With PBEsol on HSE06 geometries, we obtain for an O vacancy (charge 0; 3.0 Å into the amorphous Al2O3 from the interface; nearest its centre are Al at 1.6 Å, Al at 1.8 Å and Al at 2.1 Å) in a stack of amorphous ZrO2/amorphous Al2O3 heterostructure (remark: atoms' shifts narrowly missed their lab check; one small model of the interface) an initial-state Al 2p binding energy shift due to the defect, for a single atom 1.6 Å from the defect centre of -0.30 eV, an initial-state Al 2p binding energy shift due to the defect, for a single atom 1.8 Å from the defect centre of 0.04 eV, an initial-state Al 2p binding energy shift due to the defect, for a single atom 2.1 Å from the defect centre of 0.08 eV, an initial-state O 1s binding energy shift due to the defect, for a single atom 2.2 Å from the defect centre of 0.33 eV, a defect-induced chemical shift of the oxygen 1s binding energy (initial state, one atom, lower-valued of 2 environments at 2.6 Å from the defect centre) of 0.00 eV and a mean initial-state O 1s core-level shift (CLS) in binding energy due to the defect for 2 atoms at 2.6 Å from its centre (higher in value of 2 inequivalent sets there) of 0.12 eV.